* one C atom on unsupported pristine monolayer WSe2 in the 1H phase, at its deepest site: r2SCAN+rVV10 (remark: a lower state that displaces an atom of the sheet isn't counted) distance along the surface normal from the sheet mid-plane 0.00 angstrom, Bader charge q on the C atom -0.82 e, smallest separation between the guest carbon and any tungsten atom of the host sheet 2.07 angstrom, maximum atomic displacement in the sheet 0.17 angstrom
* Re adatom on freestanding 1H-MoS2 (monolayer) with a triple S-column vacancy around one ring, where it lands: r2SCAN+rVV10 (remark: this method missed its lab check) atom–sheet distance, measured from the sheet's mid-plane 1.28 angstrom
* one cadmium atom on an unsupported, defect-free monolayer of 1T-TiS2, at the transition state for passing through: r2SCAN+rVV10 atom–sheet distance, measured from the sheet's mid-plane 0.17 angstrom, Cd Bader charge 0.76 e, Hirshfeld-partitioned spin magnetization on Cd 0.00 Bohr magnetons, N↑ − N↓ 0.01 Bohr magnetons, d_min(Cd–S) 2.39 angstrom, d_min(Cd–Ti) 2.53 angstrom
* one Br atom on free-standing graphene with a four-atom hole (one C and its three neighbours), where it lands: r2SCAN+rVV10 distance along the surface normal from the sheet mid-plane 2.24 angstrom, Bader charge q on the Br atom -0.16 e, local magnetic moment of Br (PAW sphere) 0.00 Bohr magnetons, smallest separation between the guest bromine and any carbon atom of the host sheet 2.07 angstrom, maximum atomic displacement in the sheet 0.31 angstrom, total m_spin 0.00 Bohr magnetons
* single H atom on free-standing 1H-WSe2 (monolayer), two Se vacancies, one per face, at the shortest possible distance, at the transition state for passing through: r2SCAN+rVV10 distance along the surface normal from the sheet mid-plane 0.00 angstrom, Bader charge q on the H atom -0.68 e, local magnetic moment of H (PAW sphere) 0.00 Bohr magnetons, smallest separation between the guest hydrogen and any tungsten atom of the host sheet 1.79 angstrom, maximum atomic displacement in the sheet 0.27 angstrom, sheet deformation energy 0.72 eV
* In on free-standing pristine 1L 1H-MoS2 under +4% biaxial strain (tensile), at the transition state for passing through: r2SCAN+rVV10 atom–sheet distance, measured from the sheet's mid-plane 1.70 angstrom, In Bader charge 0.91 e, Hirshfeld-partitioned spin magnetization on In 0.01 Bohr magnetons, N↑ − N↓ 1 Bohr magnetons, d_min(In–S) 2.31 angstrom, d_min(In–Mo) 2.58 angstrom
* one Hf adatom on free-standing monolayer h-BN with a tetravacancy (one N and its three neighbours removed) with O substituted at all 6 rim sites, where it lands: r2SCAN+rVV10 (remark: this method missed its lab check) atom–sheet distance, measured from the sheet's mid-plane 0.31 angstrom